Computed values

DFT-HSE06 gives C on B's site next to C on N's site in BN in F-43m (charge +1, spin 1/2, about Cs symmetry, nucleus: B with 3 N at 1.55 to 1.59 Å and 1 C at 1.60 Å, 1.6 Å from the atom with the most spin, mean of 2 alike) a boron-11 quadrupole coupling constant (QCC) of -0.89 MHz, an EFG asymmetry parameter η of 0.52, a site spin magnetisation (Voronoi-cell integration) of 0.012 electrons, a Ns↑ − Ns↓ in the atom's PAW sphere of -0.001 electrons and a p-projected spin magnetization within the atom's PAW sphere of 0.006 electrons.